Simulation summary

WF3⁺ formation from gas-phase WF4 (e⁻ + WF4 → WF3⁺ + F + 2e⁻) by ωB97M-V//ωB97X-D3(BJ) (remark: not checked against measurements; a ground state's spin is unsure; spin-contaminated) => 0 K thermochemical threshold energy 13.88 eV
single Na atom on free-standing ML 1T-HfS2 with a top-bottom S vacancy pair at the shortest possible separation, adatom at its binding site by r2SCAN+rVV10 => Bader charge on the Na atom 0.88 e, Hirshfeld spin moment of Na 0.04 μB, net spin moment 1 μB, minimum Na–S separation 2.90 Å, minimum Na–Hf separation 3.31 Å
dissociation of adsorbed Al(N(CH3)2)2 into adsorbed Al(N(CH3)2) and N(CH3)2 on Al/Sc-terminated Al3Sc(111) by harmonic transition-state theory on RPBE//rev-vdW-DF2 => log₁₀ of the forward rate constant kf (s⁻¹) at 200 °C 7.8, log₁₀ of the forward rate constant kf (s⁻¹) at 300 °C 8.8, log₁₀ of the forward rate constant kf (s⁻¹) at 400 °C 9.6, base-10 logarithm of the per-site reverse rate constant in s⁻¹ at 300 °C and unit coverages 10.2
vacuum-separated Hf0.5Zr0.5O2 (-111) slab containing 5 cation layers and constructed from the monoclinic structure (space group P21/c), Hf/Zr alternating plane by plane, after adsorption of 6 H2O per side per 44 Å² cell by r2SCAN on r2SCAN+rVV10 geometries (remark: the same calculation in r2SCAN+rVV10 missed its lab check) => γ_surf (mean of both faces, relative to the crystal and free H2O at 0 K) -0.90 J/m2, integral adsorption energy per H2O, starting from the uncovered film (negative for exothermic uptake) -0.960 eV